Computed values

HSE06 predicts that the strontium–tantalum complex (Sr_Hf–Ta_Hf) in HfZrO₄ (Pc, #7) (polar orthorhombic phase, Hf and Zr in alternate (001) planes, charge -2, spin 1/2, about C1 symmetry, nucleus: Ta with 7 O at 2.02 to 2.33 Å, part of the defect and with the most spin) (remark: transition-metal guests' couplings missed their lab check; much of the isotropic part may be the PAW potential's error; the PAW potential made test molecules' isotropic parts too large; the orbital term is left out, and may be large; the isotropic part lacks core polarization; in a test radical the isotropic part was over 25% off the all-electron value) has an A(¹⁸¹Ta) principal component (smallest in magnitude) of -360 MHz, an intermediate-magnitude principal value of the ¹⁸¹Ta hyperfine coupling tensor of -411 MHz and a largest-magnitude principal value of A(¹⁸¹Ta) of -612 MHz.
LAK on r2SCAN geometries predicts that a Ga atom (neighbours O at 1.84, 1.85 and 1.92 Å; H at 1.55 Å; nearest metal Ga at 2.99 Å; 1.55 Å from the defect) at an O vacancy holding one H (charge -1; as H on metal; the missing O was bonded to 1 In, 1 Ga and 1 Zn; nearest metals Ga at 1.7 Å, In at 2.2 Å, Zn at 2.4 Å, Zn at 3.1 Å and Zn at 3.2 Å) in amorphous In-Ga-Zn oxide (In:Ga:Zn = 1:1:2) (remark: such values missed their lab check; a learned potential made the glass; it may ionize in a larger cell; metals trap two of the electrons, and in HSE06 such forms are almost never as stable as charge +1; the sign means little, as η is near 1) has a ⁷¹Ga QCC (C_Q) of -20.3 MHz and an asymmetry ηQ of the quadrupole coupling tensor of 0.93.
harmonic transition-state theory on rev-vdW-DF2 gives (CH₃)₂NNH₂* dissociation to CH₃N(CH₂)NH₂* and H* on Ru(0001) with 1.9 preadsorbed methylcyclopentadienyl groups per nm² (cell cross-section 1.59 nm^2) (remark: this method missed its lab check on clean surfaces' barriers; any barrier to entering the layer is left out; may be too fast, as any rise to the separated fragments isn't counted) a common logarithm of the reaction probability per surface collision from the gas phase at 300 °C, layer blocking not included of 0.0.
HSE06 gives the aluminum self-interstitial (Alᵢ) in α-Al₂O₃ (total spin moment of 0 μB in the +1 charge state and 1 μB in the 0 charge state, with a metastable structure in the +1 charge state) (remark: a lower electronic state was found; such energies were too low in their lab check) a vertical photoionisation energy for electron release from charge state 0 of 3.39 eV and a vertical emission energy for radiative hole capture at charge state 0 of 4.73 eV.
HSE06 on r2SCAN geometries gives an O atom (bonded to 1 Ga and 3 Zn at 1.89 to 2.09 Å) (the highest in coupling of 3 such) in amorphous gallium zinc oxide with an atomic Ga:Zn ratio of 1:2 (non-defective cell, melt-quench realization 5) (remark: such values missed their lab check; a learned potential made the glass) an oxygen-17 quadrupolar coupling C_Q of 3.28 MHz.
r2SCAN+rVV10 gives the etch step (*O)3SiF + H2O(g) → (*O)2SiF(OH) + *OH (H2O breaking the Si-O back bond) on amorphous SiO2 with 1.4 free OH per nm² (at the Si that starts bonded to F at 1.58, O at 1.63, O at 1.63 and O at 1.65 Å, whose 1.65 Å bond breaks, 1.45 nm² cell) (remark: one patch of a glass that a learned potential made; one site of one small amorphous model; the surface is metastable, as it has a lower form) an equilibrium length of the product's new Si-O bond of 1.62 Å and an equilibrium length of the product's new O-H bond of 0.96 Å.
RPBE//r2SCAN+rVV10 predicts that the ligand transfer F* + B(CH3)3 → CH3* + BF(CH3)2, which hands CH3 to a top Mg atom (originally bonded to 5 F) on MgF₂(110) surface (1.58 nm^2 surface supercell) (remark: not checked against measurements; the product has a lower form) has an overall reaction energy, separated reactants to separated products of 2.40 eV and a product desorption energy of 0.25 eV.
r²SCAN gives the manganese impurity in the Σ = 5 (001) twist grain boundary of bcc molybdenum (Mo-site substitution, solute areal density 2.01 nm⁻²) a d_min(Mn-Mo) of 2.46 Å, a Bader-analysis charge state of the manganese solute (negative = electrons gained) of 0.03 e and a normal expansion relative to the clean grain boundary of -0.05 Å.
rev-vdW-DF2//r2SCAN+rVV10 gives the reaction O(g) → O(surface) on O-adsorbed Ir(100) (θ = 0.9 O/nm², initially adsorbate-free surface) (1.18 nm^2 surface supercell) (remark: r2SCAN+rVV10 missed its lab check) a ΔEr averaged over coverage from 0 to this value of -5.14 eV.
a collision-limit estimate on PBE0-D3(BJ) gives the gas-phase reaction Hf(CF3)(OMe)3 → Hf(OMe)3 + CF3 (remark: not checked against measurements) a log10 of an upper bound on the high-pressure rate constant in s⁻¹ at 200 °C of -14.8, a log10 of an upper bound on the high-pressure rate constant in s⁻¹ at 300 °C of -8.7 and a log10 of an upper bound on the high-pressure rate constant in s⁻¹ at 400 °C of -4.5.
PBEsol predicts that the band of the antisymmetric C-H stretch of CH3 bonded to Si (6 modes per cell) at the reacting site after the step O-H* + SiMe3(NMe2) → O-SiMe3* + HNMe2 on a-HfO₂ terminated by OH at an areal density of 6.7 nm⁻² (supercell cross-section 1.2 nm²) (remark: not checked against measurements; one small patch, and a learned potential made the glass; the product may have lower forms) has an out-of-plane IR intensity per cell of 23 km/mol.
RPBE//rev-vdW-DF2 gives loss of CO from adsorbed Co(CO)₄, giving Co(CO)₃* and CO*, on Si-terminated CoSi₂(111) already carrying 5.4 CH₃ per nm² (cell cross-section 1.12 nm^2) (remark: the surface itself rearranges; only an estimate, as no saddle converged) a barrier height from the adsorbed reactant to the transition state of 0.39 eV.
r2SCAN-D4//ωB97X-D3(BJ) gives the product complex of the vapor-phase ligand redistribution MoBr₄ + SiH₂I₂ → MoBr₃I + SiH₂BrI (triplet state) (remark: not checked against measurements) an enthalpy at 298 K with respect to the infinitely separated reactants of -9.5 kJ/mol.
r²SCAN predicts that an O atom (bonded to 2 Ga and 1 Zn at 1.82 to 2.05 Å) (the lower in coupling of 2 such) in amorphous gallium zinc oxide with an atomic Ga:Zn ratio of 2:1 (non-defective cell, melt-quench realization 4) (remark: such values missed their lab check; a learned potential made the glass) has an oxygen-17 quadrupolar coupling C_Q of 4.91 MHz and an asymmetry ηQ of the quadrupole coupling tensor of 0.65.
PBEsol gives an individual Ti atom on the (110) surface of Ag (remark: the same calculation in r2SCAN+rVV10 missed its lab check on metal adatoms; the adatom is metastable, as it's lower once it enters or rearranges the surface) an adsorption energy referenced to the isolated gas-phase atom (negative if bound) of -3.875 eV.
LAK on r2SCAN geometries gives an O atom (bonded to 2 In and 1 Ga; 3.28 Å from the defect) at an O vacancy (charge +2; the missing O was bonded to 2 In and 2 Zn; nearest metals Zn at 2.4 Å, In at 2.6 Å, Zn at 2.6 Å, In at 2.7 Å and In at 3.3 Å) in amorphous oxide with a metal composition of In:Ga:Zn = 5:1:3 (remark: such values missed their lab check; a learned potential made the glass; includes a lasting rearrangement of the glass) an oxygen-17 quadrupolar coupling C_Q of 3.63 MHz.
r2SCAN+rVV10//rev-vdW-DF2 predicts that the reaction CHCHCHCHCH* → CHCHCCHCH* + H* on Rh(100) (remark: the same calculation in rev-vdW-DF2 missed its lab check) has a barrier height from the adsorbed reactant to the transition state of 0.14 eV.
r2SCAN on HSE06 geometries gives Se on Si's site next to interstitial Cl in diamond cubic Si (Fd-3m) (charge 0, spin 1/2, about Cs symmetry, nucleus: Cl with 1 Si at 2.06 Å, part of the defect, 3.03 Å from the atom with the most spin) (remark: probably depends on the cell's size; sensitive to the k-mesh) a ³⁵Cl NQCC of -28.3 MHz and a spin density integrated over the atom's Voronoi cell of 0.017 electrons.
HSE06 on r2SCAN geometries gives an O atom (bonded to 3 Ga; 3.68 Å from the defect) (the lower in coupling of 2 such) at an O vacancy holding two H (charge 0; as two H on metals; the missing O was bonded to 3 Ga; nearest metals Ga at 1.9 Å, Ga at 2.2 Å, Ga at 2.6 Å, Ga at 2.7 Å and Ga at 2.9 Å) in Ga₂O₃ (amorphous) (remark: such values missed their lab check; a learned potential made the glass) an oxygen-17 quadrupolar coupling C_Q of 5.89 MHz.
HSE06 on r2SCAN geometries predicts that an O atom (bonded to 1 In and 2 Ga at 1.85 to 2.08 Å) in amorphous In-Ga oxide (In:Ga = 1:1) (defect-free, quenched sample 5) (remark: such values missed their lab check; a learned potential made the glass) has an oxygen-17 quadrupolar coupling C_Q of 4.09 MHz.
rev-vdW-DF2//r2SCAN+rVV10 predicts that the etch step (*F)(*NH)AlF2 → the surface without it + AlF3(g) (AlF3 leaving; once the site has reacted with 3 HF) on bare AlN(10-10) (0.93 nm² cell) (remark: not checked against measurements) has a desorption energy of the gas-phase product of 3.72 eV.
r2SCAN+rVV10 predicts that (001)-oriented polar orthorhombic Hf₀.₅Zr₀.₅O₂ (space group Pca2_1) between short-circuited (110)-oriented tungsten electrodes (8 cation planes thick, ordered alloy, bcc W strained to fit the film, abrupt single-domain model, polarization counted from cubic fluorite, with Pt in place of the metal of the electrode's first plane at its top interface, polarized away from the top interface, planes counted from the interface that the polarization points away from) (remark: not checked against measurements; an electrode reconstructed) has an average Bader charge of the cations in cation plane 7 of 2.66 e and an average Bader charge of the cations in cation plane 8 of 2.30 e.
LDA gives TiO₂ (rutile, 8 f.u.) with Zn-for-Ti substitution (×1) and interstitial Zn (×1) (minimum-energy configuration among those examined, no residual stress, sp. gr. Cm, rutile parent-cell axes (a ≤ b)) (remark: the same calculation in PBEsol on the r2SCAN+rVV10 structure missed its lab check; functionals give different forms of the rutile cell; the relaxation didn't fully converge) a clamped-ion permittivity ε∞,a of 6.81, a b-axis optical permittivity of 6.85 and a high-frequency dielectric constant along c of 7.74.
PBEsol on HSE06 geometries gives interstitial H (charge 0; spin moment 1 μB; 1.8 Å into the amorphous SiO2 from the interface; nearest its centre are H at 0.0 Å, O at 1.0 Å and O at 2.0 Å) in a stack of SiO₂/4H-SiC(11̄00) interface (remark: atoms' shifts narrowly missed their lab check; one small model of the interface; its carriers may lie in a trap of the stack's own; the H stays a proton, with its electrons on the stack's own atoms) an initial-state shift in the 1s binding energy of one oxygen atom caused by the defect centered 1.0 Å away of -0.43 eV, an initial-state shift in the 1s binding energy of one oxygen atom caused by the defect centered 2.0 Å away of 0.47 eV, an initial-state shift in the 2p binding energy of one silicon atom caused by the defect centered 2.2 Å away of -0.04 eV, an initial-state shift in the 1s binding energy of one oxygen atom caused by the defect centered 2.6 Å away of 0.00 eV, an initial-state shift in the 1s binding energy of one carbon atom caused by the defect centered 2.6 Å away of -1.28 eV and an initial-state shift in the 2p binding energy of one silicon atom caused by the defect centered 2.7 Å away of 0.06 eV.